PBEsol+D3 run on monoclinic Cd₂LuO₆Sb (C2/m, #12) (remark: doubtful) finished: hole mass (harmonic mean over directions) = 2.291 m_e
GLLB-SC run on NiAs-type beryllium selenide finished: hole mass (harmonic mean over directions) = 0.400 m_e
r2SCAN run on KO (Cmce), +1.5% uniaxial strain along [100] finished: hole mass (harmonic mean over directions) = 4.034 m_e, energy relative to the unstrained cell = 0.597 meV/atom, uniaxial stress, positive in tension = 0.809 GPa
PBEsol run on orthorhombic GeNO₂Sc (Imma, #74) finished: hole mass (harmonic mean over directions) = 0.677 m_e
PBEsol run on trigonal BiHfLaO₆ (P312, #149) (remark: doubtful) finished: hole mass (harmonic mean over directions) = 3.575 m_e
rVV10 run on C16H4Br4N4 (P-1), +1.2% biaxial strain in the (100) plane (remark: doubtful) finished: hole mass (harmonic mean over directions) = 1.112 m_e
r2SCAN run on rhombohedral Ga₃InN₄ (R3m, #160), +1.5% shear strain between [0001] and [1-100] finished: hole mass (harmonic mean over directions) = 0.398 m_e, energy relative to the unstrained cell = 0.657 meV/atom, shear stress = 1.109 GPa
SG4 run on Ca3SnF2 (Cmcm) finished: hole mass (harmonic mean over directions) = 1.542 m_e
MN15-L run on orthorhombic Cs₂HfNa₂S₄ (C222, #21) finished: hole mass (harmonic mean over directions) = 1.942 m_e
r2SCAN run on trigonal Yb₂O₂S (ytterbium oxysulfide) (P3̄m1, #164), at 3 GPa (remark: 4f levels left out) finished: hole mass (harmonic mean over directions) = 0.902 m_e, shear modulus (Hill average) = 82.65 GPa, Young's modulus (Hill average) = 210.4 GPa, elastic constant C11 = 257.6 GPa, elastic constant C12 = 116.5 GPa
PBEsol run on tetragonal AsBiCa₂OSr₂ (I4mm, #107), +3% biaxial strain in the (110) plane, other dimensions held (remark: doubtful) finished: hole mass (harmonic mean over directions) = 0.247 m_e
SCAN run on monoclinic C₆H₁₄N₈NiO₂ (P2₁/c, #14), at 4 GPa (remark: doubtful) finished: hole mass (harmonic mean over directions) = 3.529 m_e
PBEsol run on cubic Ag₃HfNaTe₄ (P4̄3m, #215) finished: hole mass (harmonic mean over directions) = 0.462 m_e
PBEsol run on monoclinic Ge₃Si (C2/m, #12), +0.5% uniaxial strain along [100] finished: hole mass (harmonic mean over directions) = 0.082 m_e
SOGGA run on triclinic As₄O₇S (P1̄, #2), at 3 GPa (remark: doubtful) finished: hole mass (harmonic mean over directions) = 1.107 m_e
r2SCAN run on orthorhombic HgPb₂SSe₂ (Cmc2₁, #36) (remark: doubtful) finished: hole mass (harmonic mean over directions) = 0.396 m_e
BLYP run on SrLuF5 (C2/c) finished: hole mass (harmonic mean over directions) = 3.040 m_e
PBEsol run on CsRbLi2GeO4 (P-1) (remark: doubtful) finished: hole mass (harmonic mean over directions) = 4.082 m_e
BEEF-vdW run on monoclinic Cd₂Pb₂SSe₃ (Cm, #8), at 1.5 GPa finished: hole mass (harmonic mean over directions) = 0.479 m_e
mTASK run on monoclinic CH₇N₇O₄ (Pc, #7) (remark: doubtful) finished: hole mass (harmonic mean over directions) = 6.982 m_e
TASK run on rhombohedral LiO₆ScSn₂ (R3, #146) (remark: doubtful) finished: hole mass (harmonic mean over directions) = 3.935 m_e
r2SCAN run on CdSiP2 (I-42d), -1.6% uniaxial strain along [110] finished: hole mass (harmonic mean over directions) = 0.303 m_e, energy relative to the unstrained cell = 1.859 meV/atom, uniaxial stress, positive in tension = -1.769 GPa; vs expt.: unstrained CdSiP2 (chalcopyrite, I-42d): hole mass = 0.7 m_e
r2SCAN+D3(BJ) run on orthorhombic C₄H₁₀N₂O₄ (Pccn, #56) (remark: doubtful) finished: hole mass (harmonic mean over directions) = 6.555 m_e
PBEsol run on Hg2Zn5S7 (I-4m2), -3% biaxial strain in the (001) plane, other dimensions held finished: hole mass (harmonic mean over directions) = 0.351 m_e, energy relative to the unstrained cell = 19.35 meV/atom, mean in-plane stress, positive in tension = -5.298 GPa